Calculated properties

non-crystalline In-Zn oxide of metal composition In:Zn = 2:1, O atom (neighbours Zn at 1.92 Å (which has 4 O), Zn at 2.02 Å (5 O), In at 2.15 Å (5 O), In at 2.23 Å (6 O)), defect-free quenched configuration #7, spectral broadening 1 eV, measured ZnO peak used as the energy calibration standard by r2SCAN with a full core hole (remark: such values missed their lab check; a learned potential made the glass) -> photon energy of the 5th of 5 absorption maxima at the oxygen K edge 544.2 eV
amorphous indium gallium zinc oxide with an atomic ratio of In:Ga:Zn = 2:1:2, O atom (neighbours Ga at 1.86 Å (which has 5 O), Zn at 1.89 Å (5 O), Zn at 1.90 Å (4 O); 3.94 Å from the defect) at an O vacancy (charge +2; the missing O was bonded to 3 In and 1 Zn; nearest metals Zn at 2.0 Å, In at 2.2 Å, In at 2.6 Å, Zn at 2.8 Å and In at 3.2 Å), spectrum broadened by 1 eV, photon energies calibrated using the experimental ZnO peak by r2SCAN with a full core hole (remark: such values missed their lab check; a learned potential made the glass) -> photon energy of the 5th of 6 absorption maxima at the oxygen K edge 543.3 eV, photon energy of the 6th of 6 absorption maxima at the oxygen K edge 546.8 eV